Calculated properties

[r²SCAN] InO4Sb (P2_1/c, monoclinic): modulus of rigidity (G) = 91 GPa, Young's modulus E = 235 GPa
[r2SCAN+rVV10] GeTeTh (I4/mmm, tetragonal): modulus of rigidity (G) = 48 GPa, Young's modulus E = 121 GPa
[r²SCAN] defect chalcopyrite Ga2HgS4: modulus of rigidity (G) = 23 GPa, Young's modulus E = 59 GPa
[r²SCAN] ThSi2-type BaGe2: modulus of rigidity (G) = 22 GPa, Young's modulus E = 58 GPa
[r2SCAN+rVV10] Y5Bi4Te (I4/m): modulus of rigidity (G) = 38 GPa, Young's modulus E = 95 GPa
[r²SCAN] SSeTb2 (R3m, rhombohedral): modulus of rigidity (G) = 54 GPa, Young's modulus E = 136 GPa
[GGA-PBEsol] C3SiV6 (P2_1/m, monoclinic): modulus of rigidity (G) = 123 GPa, Young's modulus E = 316 GPa
[GGA-PBEsol] YGe2 (Cmmm): modulus of rigidity (G) = 32 GPa, Young's modulus E = 86 GPa